DFT results

At the r²SCAN level, an O atom (bonded to 1 Ga and 2 Zn; 3.51 Å from the defect) at interstitial H (charge +1; as a hydroxyl; nearest metals Ga at 2.3 Å, Zn at 2.6 Å, Zn at 2.9 Å, Zn at 3.6 Å and Zn at 3.6 Å) in amorphous InGaZnO4 of low density (5.53 g/cm³) (remark: not checked against measurements; a learned potential made the glass; includes a lasting rearrangement of the glass; without the cell's charged background, about 0.2 eV higher per unit of positive charge; with the core hole its sign may differ) shows an initial-state O 1s core-level binding energy shift relative to the O average in the defect-free film of -0.33 eV and an O 1s binding energy shift without final-state effects, relative to the same atom in the absence of the defect of 0.28 eV.